Computed values

At the r²SCAN level, Ni₂Si (dinickel silicide) in Pnma (Co2Si-type structure, axes b < a < c, in shear on (010) along [100], other stresses relaxed) shows a strain energy (at 1.4% shear strain) of 0.5 meV/atom, a strain energy (at 3.5% shear strain) of 3.4 meV/atom, a strain energy (at 7% shear strain) of 12.9 meV/atom, a strain energy (at 10.5% shear strain) of 26.8 meV/atom, a strain energy (at 11.4% shear strain) of 30.5 meV/atom and a strain energy (at 12.2% shear strain) of 34.3 meV/atom.
According to r²SCAN, AlP in F-43m (in shear on (111) along [-1-12], other stresses relaxed) has a strain energy (at 21% shear strain) of 140.3 meV/atom and a strain energy (at 24.5% shear strain) of 194.2 meV/atom.